- ligand-exchange equilibrium [VO<sub>2</sub>(OH)<sub>2</sub>]⁻ + C<sub>2</sub>H<sub>4</sub>O<sub>2</sub> ⇌ [VO<sub>2</sub>(C<sub>2</sub>H<sub>3</sub>O<sub>2</sub>)(OH)]⁻ + H<sub>2</sub>O in water, ligand, in any protonation state: acetate: DLPNO-CCSD(T)/CBS//B3LYP-D4 plus ωB97M-V/SMD solvation with no outer waters (remark: not checked against measurements, and ωB97M-V/SMD's mean absolute error on binding constants is 8.1 log units; a large T1 diagnostic) log10(K<sub>eq</sub>) at T = 25 °C 1.2
- unsupported 7-cation-layer (011) slab cleaved from ferroelectric o-HfO<sub>2</sub> (Pca21), polar axis c, bare: HSE06 on r2SCAN+rVV10 geometries (remark: this method missed its lab check; it may have no barrier to the lower form; only metastable; the k-mesh can miss a band edge) ionisation energy from the bulk band edge (polarisation's positive face) 6.03 eV, IP (bulk VBM, P⁻ surface) 8.23 eV
- otherwise H-covered diamond(001)-2×1, reaction H(g) + CH3* → CH2* + H2(g) (abstraction by a radical) at a surface C atom, a neighbouring C bears H, 1.01 nm² cell: RPBE//r2SCAN+rVV10 (remark: r2SCAN+rVV10 missed its lab check on barriers) forward reaction barrier from the adsorbed state 0.18 eV, transition state energy with respect to the isolated reactants 0.26 eV, ΔE‡_rev (adsorbed products) 0.60 eV, maximum uphill energy along the full pathway through desorption, from any state to any later one 0.26 eV
- gaseous Cu(OH)2⁺, triplet, cation of: dihydroxocopper: r2SCAN-D4//ωB97X-D3(BJ) (remark: the singlet is spin-contaminated, so the true gap is probably about twice this) singlet energy relative to the triplet (without ZPE) 0.16 eV
- clean Si(001)-2×1, band of the bend of SiH bonded to three Si (2 modes per cell) at the reacting site after the step Si2H6(g) → Si2H5* + H* (at the two atoms of one dimer (bare Si and bare Si)), 2.4 nm² cell: rev-vdW-DF2 (remark: the product may have lower forms) mean harmonic wavenumber weighted by IR intensity 593 1/cm
- beta-gallium(III) oxide, copper substituting for gallium, octahedral Ga site, neutral, 2 unpaired electrons, 1e20 defects/cm³, axes b < c < a: HSE06 (partly with r2SCAN force constants) + T-matrix and Boltzmann transport (remark: the same calculation in r2SCAN missed its lab check; leaves out scattering by the defect's spin or reorientation) κ<sub>L</sub> along a at 300 K 12.1 W/mK, lattice thermal conductivity along the b axis at 300 K 19.4 W/mK, lattice thermal conductivity perpendicular to the ab plane at 300 K 16.2 W/mK
- 4H-elemental silver (space group P6<sub>3</sub>/mmc), r2SCAN structure: PBEsol + Boltzmann transport with a constant relaxation time (remark: the same calculation in r2SCAN missed its lab check on Hall coefficients for a constant mean free path) normal Hall coefficient at 295 K (low field along a, negative for n-type conduction) -0.967 ×10⁻¹⁰ m³/C, low-field ordinary R<sub>H</sub> (295 K, H ∥ c) -0.718 ×10⁻¹⁰ m³/C, low-field ordinary Hall constant at 295 K, averaged over field directions (positive if hole-like) -0.884 ×10⁻¹⁰ m³/C
- α-cristobalite SiO2(101) with 4.9 single silanols per nm², band of the bend of CH bonded to two C and Ru (mixed with the C-C stretch of CH bonded to two C and Ru; the 3rd highest in wavenumber of 5 such; 2 modes per cell) at the reacting site after the step O-H* + Ru(EtCp)(dmpd) → O-Ru(EtCp)* + Hdmpd (dmpd = 2,4-dimethylpentadienyl), 1.6 nm² cell: r2SCAN+rVV10 (remark: such values missed their lab check in r2SCAN+rVV10; the product may have lower forms) ν̃_harm of the band's lowest-wavenumber component 1208 1/cm, maximum harmonic wavenumber among the band's modes 1238 1/cm
- P in place of one Si atom 3.2 Å below the Si-terminated Mo3Si(110) surface: rev-vdW-DF2 signed vertical distance of P above the clean slab's top atoms -3.24 Å, P offset from the lattice site 0.01 Å, shortest d(P–Mo) 2.61 Å, Bader charge on P -0.95 e, maximum relaxation distance of any host atom 0.03 Å
- single Ag adatom on free-standing pristine monolayer h-BN under 4% biaxial tensile strain, at the transition state for passing through: r2SCAN+rVV10 distance of the atom from the monolayer mid-plane 0.14 Å, Bader charge of Ag 0.34 e, Hirshfeld spin population of Ag, N↑ − N↓ 0.24 Bohr magnetons, total spin magnetic moment 1 Bohr magnetons, minimum Ag–B distance 2.01 Å, minimum Ag–N distance 2.03 Å
- amorphous InGaZnO4 of low density (4.75 g/cm³), Zn atom (bonded to 4 O; 3.16 Å from the defect) at an O vacancy holding one H (charge +1; as H on metal; the missing O was bonded to 2 Ga and 1 Zn; nearest metals Zn at 2.0 Å, Ga at 2.5 Å, Ga at 3.3 Å, In at 3.6 Å and In at 3.7 Å): r2SCAN meta-GGA (remark: such values missed their lab check; a learned potential made the glass; includes a lasting rearrangement of the glass; the sign means little, as η is near 1) ⁶⁷Zn NMR quadrupolar coupling parameter C_Q -15.5 MHz, quadrupolar asymmetry parameter η<sub>Q</sub> 0.93
- amorphous hydrogenated silicon carbonitride (a-SiCN:H) containing 39 at.% hydrogen (Si<sub>36</sub>N<sub>22</sub>C<sub>28</sub>H<sub>54</sub> model), reaction Si-N + NH3 → Si-NH2 + H-N of one molecule with one Si-N bond, at one 1.77 Å bond picked as typical, with the attacked Si bonded to 1 N and 3 C, and the leaving N to 3 Si at angles of 113° and 119° to the bond: transition-state theory on r2SCAN+rVV10 (remark: not checked against measurements; the glass is a bond-switching model; rough, as the saddle's unstable mode wasn't resolved; no tunnelling or back reaction) log₁₀ A (pre-exponential factor A in s⁻¹, with zero-point correction, 25 °C) 10.4, log10 of the rate constant in s⁻¹ from the pre-reaction complex at 400 °C -6.7, common logarithm of the rate per bond in s⁻¹ at sorption equilibrium with 1 bar of gas at 400 °C -9.3, log₁₀ A (pre-exponential factor A in s⁻¹, with zero-point correction, 400 °C) 10.3, log10 of the rate constant in s⁻¹ from the pre-reaction complex at 900 °C 0.5, common logarithm of the rate per bond in s⁻¹ at sorption equilibrium with 1 bar of gas at 900 °C -3.1